Crystal, Symmetry, Functional, Result, observed
CsMnFeTe3, Imm2, r2SCAN+rVV10, density 4.78 g/cm³; energy above competing phases 79 meV/atom; cohesive energy 3.37 eV/atom, -
BaMnBeP2, P42/mmc, DFT (r2SCAN), density 4.44 g/cm³; energy above competing phases 46 meV/atom; cohesive energy 4.08 eV/atom, -
3R-WS2, R3m, rev-vdW-DF2, density 7.62 g/cm³; energy above competing phases -892 meV/atom, density 7.73 g/cm³ (3R)
TaNbOs, I4mm, DFT (r2SCAN), density 15.44 g/cm³; cohesive energy 7.79 eV/atom; states at Fermi level 0.63 per eV per atom, -
tetragonal CsF4, "I-42d, No. 122", DFT (r2SCAN), density 3.43 g/cm³; energy above competing phases 24 meV/atom; cohesive energy 2.08 eV/atom, -
rhombohedral RbMgBe3F9, "R3, No. 146", DFT (r2SCAN), density 2.47 g/cm³; cohesive energy 5.10 eV/atom, -
orthorhombic strontium scandate (SrSc2O4), "Pnma, No. 62", DFT (r2SCAN), density 4.60 g/cm³; energy above competing phases -42 meV/atom; cohesive energy 6.68 eV/atom, density 4.59 g/cm³
cubic EuMgPtSn, "F-43m, No. 216", DFT (PBE), density 9.43 g/cm³; energy above competing phases 244 meV/atom; cohesive energy 3.59 eV/atom; states at Fermi level 0.60 per eV per atom, -
Ba2InS3Br, Ama2, r2SCAN+rVV10, density 4.29 g/cm³; cohesive energy 4.33 eV/atom, -
orthorhombic TlAuS, "Pnma, No. 62", r2SCAN+rVV10, density 10.11 g/cm³; energy above competing phases 122 meV/atom; cohesive energy 3.27 eV/atom, -
trigonal FeW2ReCl12, "P-31m, No. 162", r2SCAN+U+rVV10, density 4.38 g/cm³; energy above competing phases 49 meV/atom, -
InTaO3, R-3, DFT (r2SCAN), density 6.48 g/cm³; energy above competing phases 68 meV/atom; cohesive energy 6.20 eV/atom, -